Calculated properties

* corundum (Al₂O₃), La_Al, charge 0, atom: O with 4 Al at 1.88 to 2.09 Å and 1 La at 2.85 Å, 2.9 Å from the defect: PBEsol ΔSCF on r2SCAN geometries (remark: such values missed their lab check) O 1s core-level shift (CLS) referenced to the ideal bulk crystal 0.09 eV
* CCHCHCCC(ads) → CCHCHCC(ads) + C(ads) on Ru(101̄1): rev-vdW-DF2 (remark: not checked against measurements) reaction energy relative to isolated adsorbed species, without coadsorbate interactions -0.28 eV
* cyclo[C(CH2CH3)CH2CH2CH2CH2CH2] adsorbed on Mo(111): r2SCAN+rVV10//rev-vdW-DF2 (remark: the same calculation in rev-vdW-DF2 missed its lab check) formation energy relative to CH₄(g) and H₂(g) 5.35 eV
* rhombohedral LiNbO₃ (No. 161), Siᵢ, chemical potentials referenced to the elemental phases: rev-vdW-DF2 with HSE06 band edges (remark: a lower state may be missing; the guest may have taken a host atom's site; not checked against measurements) defect formation energy with E_F halfway between the VBM and CBM -4.62 eV, favoured charge state with the Fermi energy at the middle of the band gap 4 e
* reaction AlCpCl2* → AlCl2* + (Cp)* on Al-terminated θ-CuAl2(001): harmonic transition-state theory on RPBE//rev-vdW-DF2 log10 of the forward rate constant in s⁻¹ at 200 °C 5.2, log10 of the forward rate constant in s⁻¹ at 300 °C 6.2, log10 of the forward rate constant in s⁻¹ at 400 °C 6.9, log10 of the reverse rate coefficient in s⁻¹ per surface site at 300 °C, for unit coverages of the reacting species 5.8, log10 of the fraction of gas-phase collisions with the surface that lead to reaction at 300 °C -4.0
* Si_Hf in the TiN(001)–m-HfO₂(010)–TiN(001) capacitor stack with 3.7 surplus O per nm², interface #1, 3.6 Å from the electrode's outermost atomic layer, in the monoclinic phase of HfO₂, CN = 6 (O), 9.4×10¹³/cm²: HSE (remark: one site in one model) electrons donated by the defect to the electrode (Bader) 0.08, Bader partial charge of Si 3.29 e
* substrate-free cubic CeO₂ film (Fm-3m fluorite phase, (100) orientation, 2 cation layers), bare surfaces: r2SCAN+rVV10 (remark: not checked against measurements; it may have no barrier to the lower form; only metastable) average metal–oxygen bond distance for O bonded to 2 cations on the side with the higher vacuum level 2.16 Å, mean atoms-in-molecules (AIM) charge per O atom bonded to 2 cations at the face whose vacuum level lies higher -1.11 e, average metal–oxygen bond distance for O bonded to 4 cations on the side with the higher vacuum level 2.36 Å, mean atoms-in-molecules (AIM) charge per O atom bonded to 4 cations at the face whose vacuum level lies higher -1.20 e
* α-cristobalite SiO₂(101) surface with 4.9 single silanol groups per nm², band of the bend of OH bonded to Si (mixed with the Si-O stretch of OH bonded to Si; the lower in wavenumber of 2 such; 3 modes per cell) at the reacting site before the step O-H* + Si(nPr)Cl3 → O-Si(nPr)Cl2* + HCl, 1.6 nm² per periodic cell: r2SCAN+rVV10 (remark: such values missed their lab check in r2SCAN+rVV10) harmonic vibrational frequency of the band's lowest mode 901 cm^-1, harmonic wave number of the uppermost mode in the band 915 cm^-1, ω_harm for an E-field along the surface normal 915 cm^-1, harmonic IR band position for light polarized parallel to the surface 909 cm^-1
* ZrO₂ (Pca2₁) doped with Te at 12.5% of the cation sublattice, unstressed, disorder represented by a single Zr₂₈Te₄O₆₄ quasirandom cell: r2SCAN+rVV10 (remark: not checked against measurements) tr(ε_∞)/3 5.31
* ZrB2 (P6/mmm), Al on B's site, rich limits set by the pure elements or spontaneous vacancies, ignoring other compounds: optB86b-vdW on r2SCAN geometries (remark: not checked against measurements; may not be converged with the cell's size) Al impurity formation energy in the Zr-rich limit, referenced to bulk Al 1.77 eV, Al impurity formation energy in the B-rich limit, referenced to bulk Al 3.35 eV
* neutral Na atom interacting with a neutral Au atom in vacuum, lowest-energy spin-unrestricted solution found: scalar-relativistic r2SCAN total spin squared ⟨S²⟩ at an interatomic distance of 0.6 Å 2.03, total spin squared ⟨S²⟩ at an interatomic distance of 0.7 Å 2.05, total spin squared ⟨S²⟩ at an interatomic distance of 0.8 Å 2.03, total spin squared ⟨S²⟩ at an interatomic distance of 0.9 Å 2.02, total spin squared ⟨S²⟩ at an interatomic distance of 1 Å 2.01, total spin squared ⟨S²⟩ at an interatomic distance of 1.1 Å 2.00
* gaseous NiCl2(PH3), name: dichloro(phosphine)nickel: ωB97X-D3(BJ) Ni–Cl distance (center to ligand) 2.132 Å, d(Ni–P) 2.320 Å, bond angle ∠(Cl–Ni–Cl) 159 degrees, smallest angle subtended at nickel by its chlorine and phosphorus neighbours 97 degrees, widest angle at nickel between Ni–Cl and Ni–P bonds 104 degrees
* CH₃CNHCH₂* → CH₃CNHCH* + H* on Rh(111): harmonic transition-state theory on rev-vdW-DF2 (remark: this method missed its lab check on barriers) log10 of the forward rate constant in s⁻¹ at 200 °C 9.9, log10 of the forward rate constant in s⁻¹ at 300 °C 10.6, log10 of the forward rate constant in s⁻¹ at 400 °C 11.1, log10 of the reverse rate coefficient in s⁻¹ per surface site at 300 °C, for unit coverages of the reacting species 7.0
* the gas-phase dissociation HfH(vinyl)3 → HfH(vinyl)2 + C2H3: PBE0-D3(BJ)//ωB97X-D3(BJ) (remark: not checked against measurements) bond cleavage energy at 0 K 3.68 eV
* diamond cubic Si (No. 227), Mo_Si, charge -1, spin 1/2, about D2d symmetry, nucleus: Mo with 4 Si at 2.41 Å, part of the defect and with the most spin: HSE (remark: transition-metal guests' couplings missed their lab check; the orbital term is left out, and may be large) smallest-magnitude principal value of the ⁹⁵Mo hyperfine tensor 3.44 MHz, ⁹⁵Mo principal hyperfine coupling constant of intermediate magnitude 52.9 MHz, ⁹⁵Mo principal hyperfine coupling constant of largest magnitude 52.9 MHz, core spin-polarisation contribution to A_iso(⁹⁵Mo) 15.3 MHz
* gaseous CH2I, name: iodomethyl radical: ωB97M-V//ωB97X-D3(BJ) C 2p character of the orbital vacated on vertical ionization 68 %, I 5p character of the orbital vacated on vertical ionization 30 %, r_rms (ionized orbital, vertical ionization) 1.6 Å
* AlN(10-10), with one NH2 on each top Al and one H on each top N, band of the N-H stretch of NH bonded to Al and Mo (one mode per cell) at the reacting site after the step N-H* + MoO2Cl2 → N-MoO2Cl* + HCl, 0.9 nm² cell: rev-vdW-DF2 (remark: the product may have lower forms) d_avg of the bonds involved in the stretching mode 1.033 Å
* reaction [Ga(C₆H₅O₂)(H₂O)₄]²⁺ ⇌ [Ga(C₆H₄O₂)(H₂O)₄]⁺ + H⁺ in aqueous solution, ligand, in any protonation state: catecholate: r2SCAN-D4/SMD//B3LYP-D4 with no outer waters and a literature proton hydration energy (remark: the same calculation in ωB97M-V/SMD missed its lab check; the method's mean absolute error on like measurements is 4.0 log units) dissociation constant (pKa, 25 °C) -5.4
* Ge2 Pd2 Sr1 (No. 139), after r2SCAN structural relaxation: LAK + Boltzmann transport with a constant relaxation time (remark: the same calculation in r2SCAN missed its lab check on Hall coefficients for a constant mean free path) low-field Hall coefficient R_0 for H ∥ a at T = 295 K 1.76 ×10⁻¹⁰ m³/C, 295 K low-field ordinary Hall coefficient (B along c, electrons negative, holes positive) -0.056 ×10⁻¹⁰ m³/C, ordinary ⟨R_H⟩ (295 K, B → 0, orientation average) 1.16 ×10⁻¹⁰ m³/C
* a-In₂O₃, In atom (bonded to 5 O at 2.07 to 2.34 Å), pristine structure from quench run 1: r²SCAN (remark: such values missed their lab check, which had only other elements; a learned potential made the glass) quadrupole coupling constant C_Q of ¹¹⁵In -149 MHz, asymmetry parameter η of the electric field gradient tensor 0.73
* aqueous In(OH)₂(H₂O)-OIn(OH)₂(H₂O) + H₂O₂ reaction (In–O cleaved, etchant O–O bond preserved, In₂O₃ cluster model), 3 extra explicit H2O, [etchant] = 1 M, incoming ligand coordinates to the metal first: LC-ωPBE-D3(BJ)/SMD//B3LYP-D4 (remark: this method missed its lab check; includes the metal's uptake of water; the metal may hold too few waters; forms with a further bridge, which can be much lower, were left out) free energy of the pre-reaction complex with respect to the isolated reactants at 25 °C -31.5 kJ/mol, G(TS1) − G(separated reactants) for In–O formation at 25 °C -13.9 kJ/mol, free energy of intermediate 1 (bond not yet cleaved, new ligand other than water bound to the metal) at 25 °C with respect to the separated reactants -23.3 kJ/mol, ΔG(separated reactants → TS2) at 25 °C with 2 H transfers in TS2 -19.7 kJ/mol, Gibbs free energy of the second intermediate (bond intact, new non-water ligand on the metal) relative to the separated reactants at 25 °C -30.2 kJ/mol, free energy at 25 °C of the third activated complex (cleavage of the In-O bond) with the separated reactants taken as zero 8.1 kJ/mol
* N₂F₄ → NF₂ + NF₂ (gas phase), parent molecule: tetrafluorohydrazine: B2GP-PLYP-D3(BJ)//ωB97X-D3(BJ) (remark: not checked against measurements) bond cleavage energy at 0 K 0.63 eV
* gaseous MoCl2(PMe3)⁺, quartet, cation of: dichloro(trimethylphosphine)molybdenum: ωB97X-D3(BJ) E_ZPE 3.218 eV
* hydrogen-passivated germanium (110) surface, reaction SiHCl3(g) + H* → SiHCl2* + HCl(g) (exchange with a surface group; the two bonds swap partners) at a surface Ge atom, in-plane supercell area 1.36 nm²: r2SCAN+rVV10 (remark: not checked against measurements) adsorption energy before reaction (negative if bound) -0.27 eV, reaction energy with both reactants and products at infinite separation 0.64 eV, energy of the adsorbed products relative to the separated reactants, before desorption 0.42 eV, desorption energy of the gaseous product 0.22 eV